Simulation summary

When an O atom (bonded to 2 In and 1 Ga; 3.87 Å from the defect) at interstitial H (charge +1; as a hydroxyl; nearest metals Zn at 2.5 Å, In at 2.6 Å, Zn at 2.6 Å, In at 2.8 Å and In at 3.0 Å) in InGaZnO4 (amorphous, low density, 4.75 g/cm³) is calculated with LAK on r2SCAN geometries (remark: such values missed their lab check; a learned potential made the glass), the ¹⁷O quadrupolar coupling constant C_Q is 3.29 MHz.